DFT results

Within r²SCAN+U, a (001)-oriented surface of BaCrF4 (barium chromium fluoride) (space group I4/mcm, tetragonal) (outermost layer a half-occupied layer of Cr, subsurface 2 F, from the bulk band edges) is found to have a CBM depth below vacuum of 2.47 eV.
Within r²SCAN, the thortveitite-type In2O7Si2 (110) surface (outermost layer 2 O, subsurface In, from the bulk band edges) is found to have a CBM depth below vacuum of 4.21 eV.
A (001)-oriented surface of RbLiBr2 (rubidium lithium bromide) (space group Cmcm, orthorhombic) (outermost layer a half-occupied layer of RbLiBr, subsurface Br, from the bulk band edges) was studied in HSE06, where its CBM depth below vacuum equals 0.78 eV.
the Be2GeP4Sn (101) surface (space group I-4, tetragonal) (outermost layer P, subsurface Be, from the bulk band edges) was studied in HSE06, where its CBM depth below vacuum equals 3.86 eV.
Within r²SCAN, the (110) surface of Y2HfO5 (space group Cmcm) (ending in 2 O over O, from the bulk band edges) is found to have a CBM depth below vacuum of 1.39 eV.
Within r²SCAN, a (01-12)-oriented surface of Al6Ge5 (aluminum germanide) (space group R-3c, rhombohedral) (outermost layer Al, subsurface Ge, from the bulk band edges) is found to have a CBM depth below vacuum of 4.17 eV.
Within r²SCAN, the (010) surface of Sr2SnO4 (space group Cmce) (ending in O over Sr, from the bulk band edges) is found to have a CBM depth below vacuum of 0.87 eV.
Within r²SCAN+rVV10, a (210)-oriented surface of Ga3AlSb4 (gallium aluminum antimonide) (space group P-43m, cubic) (outermost layer a half-occupied layer of Ga, subsurface 2 Sb, from the bulk band edges) is found to have a CBM depth below vacuum of 3.89 eV.
the CuO7Rb4Si2 (01-1) surface (space group P-1, triclinic) (outermost layer O, subsurface Rb, from the bulk band edges) was studied in r²SCAN, where its CBM depth below vacuum equals 2.17 eV.
The (100) surface of MgCuAs (space group P4/nmm) (ending in half a plane of MgCuAs over MgCuAs, from the bulk band edges) was studied in r²SCAN, where its CBM depth below vacuum equals 3.80 eV.
the lanarkite-type MoO5Pb2 (11-1) surface (outermost layer Pb, subsurface O, from the bulk band edges) was studied in HSE06, where its CBM depth below vacuum equals 2.17 eV.
Within r²SCAN+rVV10, the NSbSr2Zn (100) surface (space group P21/m, monoclinic) (outermost layer N, subsurface 2 Sr, from the bulk band edges) is found to have a CBM depth below vacuum of 1.55 eV.